A selenium–gold defect pair (Se_Si–Au_Si) in diamond cubic Si (Fd3̄m, No. 227) (charge 0, spin 1/2, about Cs symmetry, nucleus: Au with 3 Si at 2.35 to 2.37 Å and 1 Se at 2.76 Å, part of the defect and with the most spin) was studied in r2SCAN on HSE06 geometries (remark: transition-metal guests' couplings missed their lab check; sensitive to the k-mesh; the orbital term is left out, and may be large), where its isotropic ¹⁹⁷Au hyperfine coupling a equals -46.5 MHz and its axial ¹⁹⁷Au hyperfine coupling b (A∥ = a + 2b) equals 19.8 MHz.